Computed values

At the CHGNet 0.3.0 (machine-learned potential) level, TiFe2Co2Au [Imm2] (-1% biaxial strain in the (001) plane) shows an elastic strain energy of 0.627 meV atom⁻¹ and an average in-plane stress (tensile positive) of -0.852 GPa.
At the r2SCAN level, CeSnO4 [P4/mmm] (under biaxial strain of -1.5% in the (001) plane) shows an elastic strain energy of 8.111 meV atom⁻¹ and an average in-plane stress (tensile positive) of -7.235 GPa.